Calculated properties

At the RPBE//rev-vdW-DF2 level, CH₃CH₂C adsorbed on the (010) surface of NiSi with mixed Ni/Si termination (lattice parameters b < a < c) (remark: the same calculation in rev-vdW-DF2 missed its lab check) shows an E_form using CH₄ gas and H₂ gas as references of 2.86 eV.